Simulation summary

Calculations on Al3 As1 P1 Sb1 (space group Imm2) with DFT (r2SCAN) yield a lowest Γ-point phonon frequency excluding acoustic modes (imaginary reported as negative) of 78.01 cm⁻¹.

Calculations on As1 Sb1 Se1 Te2 (space group R3m) with MACE-MPA-0+D3(BJ) (machine-learned potential) yield a lowest Γ-point phonon frequency excluding acoustic modes (imaginary reported as negative) of 57.23 cm⁻¹.

With MACE-MPA-0 (machine-learned potential), we obtain for Al2 Ru1 (space group I4/mmm) (biaxial ε$_∥$ = +0.5%, (001) plane) a lowest Γ-point phonon frequency excluding acoustic modes (imaginary reported as negative) of 225.7 cm⁻¹.

With PET-MAD-S 1.6+D3(BJ) (machine-learned potential), we obtain for AgNO2 (space group Imm2) (+1.2% uniaxial strain along [100]) a lowest Γ-point phonon frequency excluding acoustic modes (imaginary reported as negative) of 56.91 cm⁻¹.

Calculations on SiO2 (space group I41/amd) with DFT-PBEsol yield a lowest Γ-point phonon frequency excluding acoustic modes (imaginary reported as negative) of 336.1 cm⁻¹, a mean clamped-ion dielectric constant of 3.256, a directionally averaged long-wavelength refractive index of 1.804 and a birefringence Δn (n$_e$ − n$_o$) of 0.019. Experimentally, SiO2 (amorphous) has an electronic permittivity of 2.15 (high-frequency dielectric constant). Experimentally, SiO2 (quartz, P3121) has a refractive index of 1.544 (at 589 nm, birefringent) and a size of the birefringence of 0.00906 (single crystal, at 632.8 nm).

With DFT-PBE, we obtain for anatase titania a lowest Γ-point phonon frequency excluding acoustic modes (imaginary reported as negative) of 115.7 cm⁻¹.

Calculations on ordered ZnSe$_{0.5}$Te$_{0.5}$ (space group P3m1) (biaxial ε$_∥$ = +1%, (0001) plane) with PBEsol+D3 yield a lowest Γ-point phonon frequency excluding acoustic modes (imaginary reported as negative) of 39.24 cm⁻¹.

With DFT-PBEsol, we obtain for LiNbO$_3$ (LN) (space group P4mm) (+1.12% [001]/[110] shear strain) a lowest Γ-point phonon frequency excluding acoustic modes (imaginary reported as negative) of 166.1 cm⁻¹.